First-principles data

monoclinic RbAgF<sub>5</sub> in P2<sub>1</sub>, no. 4; r2SCAN meta-GGA; density 4.23 g/cm3; energy relative to competing phases 23 meV per atom; energy of cohesion 2.80 eV/atom
TmAgF4 in P21/m; r2SCAN meta-GGA; density 7.78 g/cm3; energy relative to competing phases 4 meV per atom
monoclinic ZnSiTe<sub>3</sub> in C2/m, no. 12; r2SCAN meta-GGA; density 4.45 g/cm3; energy relative to competing phases 52 meV per atom; energy of cohesion 2.83 eV/atom
alpha-Eu<sub>2</sub>GeS<sub>4</sub>; r2SCAN meta-GGA; density 4.65 g/cm3; energy relative to competing phases 48 meV per atom; energy of cohesion 4.41 eV/atom [lab value: density 4.889 g/cm³ (α, monoclinic, 298 K, calculated from X-ray cell)]
tetragonal Ta<sub>5</sub>Os<sub>2</sub>Cu in I4/mmm, no. 139; GGA-PBE; density 17.02 g/cm3; energy relative to competing phases 100 meV per atom; energy of cohesion 7.81 eV/atom; DOS at the Fermi level 0.35 per eV per atom
hexagonal Hf<sub>3</sub>Co<sub>2</sub>In<sub>4</sub> in P-6, no. 174; r2SCAN meta-GGA; density 10.99 g/cm3; energy relative to competing phases 102 meV per atom; energy of cohesion 4.46 eV/atom; DOS at the Fermi level 0.43 per eV per atom
orthorhombic potassium dihydrogen phosphate in Fdd2, no. 43; r2SCAN+rVV10; density 2.40 g/cm3; energy relative to competing phases -25 meV per atom; energy of cohesion 4.57 eV/atom [lab value: KH2PO4 (phase not stated): density 2.338 g/cm³ (tetragonal)]
zirconium nickel tin half-Heusler; r2SCAN meta-GGA; density 7.81 g/cm3; energy relative to competing phases -204 meV per atom; energy of cohesion 5.29 eV/atom [lab value: density 7.81 g/cm³ (MgAgAs type, X-ray density, X-ray powder diffraction)]
monoclinic LiMn<sub>4</sub>O<sub>8</sub> in Pm, no. 6; r2SCAN+U; density 4.55 g/cm3
ScTi2B2O in Cmmm; GGA-PBE; density 4.54 g/cm3; energy relative to competing phases -2 meV per atom; energy of cohesion 6.60 eV/atom; DOS at the Fermi level 0.25 per eV per atom
tetragonal TlNi<sub>2</sub>Se<sub>2</sub> in I4/mmm, no. 139; r2SCAN+rVV10; density 8.10 g/cm3; energy relative to competing phases 40 meV per atom; energy of cohesion 3.82 eV/atom; DOS at the Fermi level 0.50 per eV per atom
tetragonal InAlSe<sub>2</sub> in I4/mcm, no. 140; r2SCAN+rVV10; density 4.96 g/cm3; energy of cohesion 3.78 eV/atom; DOS at the Fermi level 0.053 per eV per atom